According to r²SCAN+rVV10, bilayer GaSe-structure In₂SeTe in AbbA BaaB stacking with Se faces meeting at the interface (Te-In-In-Se below, Se-In-In-Te above) (stacking written from the bottom layer up, anion sites capitalized) (remark: not checked against measurements) has an interlayer gap Δz between the interfacial atomic planes of 3.099 Å, an interlayer C-mode frequency (rigid-layer approximation) of 12.5 1/cm and an out-of-plane rigid-layer mode frequency of 22.8 1/cm.